{"formula": "TiNbAu", "sg": "#129", "case": "+2.4% uniaxial strain along [100]", "xc": "MACE-MPA-0 (machine-learned potential)", "volume [Å³ per atom]": 18}